monoclinic Sc₃Se₂S₂ (C2/m)
functional: DFT-r2SCAN
phonon-limited resistivity along the most conductive direction at 300 K: 25.60 μΩ·cm

ThSbTe (P4/nmm)
functional: DFT-r2SCAN
phonon-limited resistivity along the most conductive direction at 300 K: 19.87 μΩ·cm

tetragonal MnCoAl₂ (I4/mmm)
functional: DFT-PBEsol
phonon-limited resistivity along the most conductive direction at 300 K: 25.40 μΩ·cm
unsigned mean current spin polarisation with phonon scattering alone: 0.00 %
largest phonon-limited transport spin polarisation along any direction: 0.00 %

orthorhombic BaIn₂ (Imma)
functional: DFT-r2SCAN
phonon-limited resistivity along the most conductive direction at 300 K: 29.97 μΩ·cm

Dy2ZrN3 (P-3m1)
functional: DFT-r2SCAN
phonon-limited resistivity along the most conductive direction at 300 K: 17.37 μΩ·cm

orthorhombic CuAsSe (Pmn2₁)
functional: DFT-PBEsol
phonon-limited resistivity along the most conductive direction at 300 K: 26.11 μΩ·cm
resistivity anisotropy ρ_max/ρ_min: 1.74
phonon-limited electrical resistivity at 77 K from the Ziman formula: 5.85 μΩ·cm
relative temperature coefficient of the electron-phonon resistivity, d(ln ρ)/dT, at 300 K: 0.352 % per K
Drude transport lifetime τ_tr at T = 300 K: 10.2 fs
unscreened plasma energy ħω_p calculated with the PBEsol functional: 3.89 eV

AlB2-type ZrB2 (P6/mmm)
functional: DFT-r2SCAN
phonon-limited resistivity along the most conductive direction at 300 K: 4.84 μΩ·cm

cubic YZr₃N₄ (Pm-3m)
functional: DFT-PBEsol
phonon-limited resistivity along the most conductive direction at 300 K: 13.26 μΩ·cm
resistivity anisotropy ρ_max/ρ_min: 1.00
phonon-limited electrical resistivity at 77 K from the Ziman formula: 1.05 μΩ·cm
relative temperature coefficient of the electron-phonon resistivity, d(ln ρ)/dT, at 300 K: 0.440 % per K
Drude transport lifetime τ_tr at T = 300 K: 6.7 fs
unscreened plasma energy ħω_p calculated with the PBEsol functional: 7.45 eV

orthorhombic Sr₂Pd₂Cd (Immm)
functional: DFT-PBEsol
phonon-limited resistivity along the most conductive direction at 300 K: 8.05 μΩ·cm
resistivity anisotropy ρ_max/ρ_min: 1.76
phonon-limited electrical resistivity at 77 K from the Ziman formula: 2.20 μΩ·cm
relative temperature coefficient of the electron-phonon resistivity, d(ln ρ)/dT, at 300 K: 0.344 % per K
Drude transport lifetime τ_tr at T = 300 K: 21.5 fs
unscreened plasma energy ħω_p calculated with the PBEsol functional: 4.62 eV

rhombohedral RbGa₇ (R-3m)
functional: DFT-r2SCAN
phonon-limited resistivity along the most conductive direction at 300 K: 77.49 μΩ·cm

tetragonal Zr₂MoIn (P4/mmm)
functional: DFT-PBEsol
phonon-limited resistivity along the most conductive direction at 300 K: 28.56 μΩ·cm
resistivity anisotropy ρ_max/ρ_min: 1.60
phonon-limited electrical resistivity at 77 K from the Ziman formula: 5.58 μΩ·cm
relative temperature coefficient of the electron-phonon resistivity, d(ln ρ)/dT, at 300 K: 0.356 % per K
Drude transport lifetime τ_tr at T = 300 K: 9.2 fs
unscreened plasma energy ħω_p calculated with the PBEsol functional: 4.03 eV

tetragonal NiRh₂Ga₃ (P4/mmm)
functional: DFT-r2SCAN
phonon-limited resistivity along the most conductive direction at 300 K: 20.31 μΩ·cm
resistivity anisotropy ρ_max/ρ_min: 1.35
r2SCAN electron-phonon resistivity at 77 K in the Ziman approximation: 4.29 μΩ·cm
temperature coefficient of resistivity (TCR) due to electron-phonon scattering at 300 K, calculated with r2SCAN: 0.349 % per K
τ_Drude (300 K, r2SCAN): 8.9 fs
plasma energy ħω_p (r2SCAN): 4.97 eV